First-principles data

When a Cr atom (in C4CrO4; bonded to 4 C, and to 3 Ir of the surface) of reacted Cr(CO)6 (split into C4CrO4 (on Ir) and 2 × CO (on Ir)) on bare (111)-oriented iridium surface (at a coverage of 0.98/nm²) is calculated with RPBE ΔSCF on r2SCAN+rVV10 geometries (remark: its lab check passed, but had no case like this; its calibration, in a metal, may not carry over; other products may be lower; less sure for a transition metal in a compound), the BE(Cr 2p3/2) relative to the Fermi edge with single-line experimental calibration is 573.84 eV.
When a Cr atom (bonded to 6 C) of intact adsorbed Cr(CO)6 on pristine NiAl(110) (at a coverage of 1.08/nm²) is calculated with PBEsol ΔSCF on r2SCAN+rVV10 geometries (remark: its lab check passed, but had no case like this; its calibration, in a metal, may not carry over; at best metastable, as a reacted form is lower; less sure for a transition metal in a compound), the BE(Cr 2p3/2) relative to the Fermi edge with single-line experimental calibration is 574.93 eV.